compound, space group, system, theory, remark, result, experiment
Ba2PbTeO6, C2/m, -, LAK, -, hole effective mass m_h* harmonically averaged over directions 0.869 m_e, -
triclinic KPH, "P1, triclinic", "ε_[100] = +1.5%, uniaxial", TASK, doubtful, hole effective mass m_h* harmonically averaged over directions 2.424 m_e, -
K2PbMo2O8, R-3m, -, AM05, -, hole effective mass m_h* harmonically averaged over directions 1.074 m_e, -
orthorhombic bismuth niobate, "Cmc21, orthorhombic", -1.5% biaxial strain parallel to (001), DFT (r2SCAN), -, hole effective mass m_h* harmonically averaged over directions 1.600 m_e; ΔE vs. the undeformed cell 5.321 meV/atom; direction-averaged in-plane stress σ_ip (positive for tension) -3.812 GPa, -
monoclinic Y2C3N6, "C2/m, monoclinic", -1.2% biaxial strain parallel to (001), SCAN, doubtful, hole effective mass m_h* harmonically averaged over directions 1.569 m_e, -
rhombohedral SnGe3Se2Te2, "R3m, rhombohedral", -, r2SCAN+rVV10, -, hole effective mass m_h* harmonically averaged over directions 0.183 m_e, -
anatase titanium dioxide, -, +2.25% [001]/[110] shear strain, GFN1-xTB (tight binding), doubtful, hole effective mass m_h* harmonically averaged over directions 1.230 m_e, "unstrained TiO2 (anatase, I41/amd): hole mass = 0.8 m_e"
hexagonal K4Na2PBi, "P-6m2, hexagonal", -, DFT (r2SCAN), -, hole effective mass m_h* harmonically averaged over directions 0.425 m_e; polycrystalline shear modulus in the Voigt-Reuss-Hill approximation 10.24 GPa; aggregate Young's modulus Y (VRH) 25.45 GPa; second-order elastic constant C11 33.00 GPa; second-order elastic constant C12 11.48 GPa, -
chalcopyrite CuAlSe2, I-42d, -0.5% uniaxial strain along [001], DFT (PBEsol), -, hole effective mass m_h* harmonically averaged over directions 0.319 m_e; ΔE vs. the undeformed cell 0.091 meV/atom; uniaxial tensile stress (negative in compression) -0.246 GPa, -
monoclinic Ag2MgZrSeS3, "Pm, monoclinic", -, hybrid DFT (HSE06), doubtful, hole effective mass m_h* harmonically averaged over directions 0.516 m_e, -
Se2S, P1, -1.2% biaxial strain in the (001) plane, N12-SX, doubtful, hole effective mass m_h* harmonically averaged over directions 1.351 m_e, -
trigonal CdMg7S5Se3, "P3m1, trigonal", -, DFT (r2SCAN), -, hole effective mass m_h* harmonically averaged over directions 0.744 m_e, -